DFT results

monoclinic GeIr<sub>2</sub>Se<sub>2</sub>S in P2<sub>1</sub>, element: Ge; a learned potential, harmonic, on a structure that the potential relaxed and DFT didn't; MLIP-predicted lowest ω<sub>opt</sub>(Γ) (< 0 if imaginary): 118 1/cm; highest Γ-point phonon frequency without LO-TO splitting (machine-learning potential): 366 1/cm; minimum phonon frequency over cell-doubling q-points with a machine-learned interatomic potential (negative values denote imaginary frequencies): 76 1/cm; wavenumber of the largest imaginary mode from a machine-learned force field (written as negative, 0 if absent): 0 1/cm; maximum phonon frequency (machine-learning potential): 371 1/cm; ⟨ω<sub>ph</sub>⟩ (ML potential): 222 1/cm